Task: estimate the evGW0@PBEsol result for monoclinic SnPtS₂Se₂ in #6 (lattice fixed to that of TiPtS₂Se₂).
Answer: theoretical VBM–CBM gap 0.90 eV

Q: What does MACE-MPA-0 (machine-learned potential) give for trigonal Pt₅Ni₂Ge₄ in #156?
A: The cell volume per atom is 15.7 Å^3/atom.

Task: estimate the PBEsol result for Fe2Rh5Pt in I4/mmm.
Answer: density of states within about 0.2 eV of the Fermi energy 0.982 states/eV per atom, spin polarization ratio near the Fermi energy 24.89 %, maximum atom-resolved spin moment 2.999 μ_B, E_MAE (easy axis > 0) -0.087 meV/atom, magnetocrystalline anisotropy energy density (positive for an easy axis) -1.048 MJ/m³ and element-resolved orbital moment for the most magnetic element 0.060 μ_B

Q: What does MACE-MPA-0 (machine-learned potential) give for orthorhombic MnFeCo₂Pb₂ in #26?
A: The lowest q = 0 optical phonon frequency ν_opt (minus sign if imaginary) is -25.56 1/cm.

Task: estimate the r2SCAN result for Ba3NiO4 in R-3c (-1% uniaxial strain along [0001]).
Answer: lattice parameter a 7.845 Å, c-axis length 16.50 Å, crystallographic density D_x 6.058 g/cm^3, mean NN distance 2.275 Å, min. Ba–1NN distance 2.731 Å and longest Ba–X distance (X = first-shell neighbor) 2.846 Å

Task: estimate the r2SCAN result for rutile-type PdF₂ in #136 (initially in the rutile phase).
Answer: density of states within about 0.2 eV of the Fermi energy 0.852 states/eV per atom

Task: estimate the PBEsol result for Pd3Sn7 in Im-3m.
Answer: cell volume per atom 22.1 Å^3/atom

Q: What does revPBE0 give for monoclinic In₃Al₂Sb₃As₂ in #8?
A: The theoretical VBM–CBM gap is 1.45 eV.